HSE06 predicts that an N vacancy with added H near the interface of Si3N4 on the polar faces of Al0.25Ga0.75N (1.4 Å into the amorphous Si3N4 from interface 2, the N face, (000-1), of Al0.25Ga0.75N against Si3N4) (remark: one site in one model; the defect moves or rebonds away from this site; not checked against measurements) has a binding energy (positive if bound) relative to interstitial H 5.7 Å into the amorphous Si3N4 (Fermi level at the CBM of Al0.25Ga0.75N) of -0.67 eV.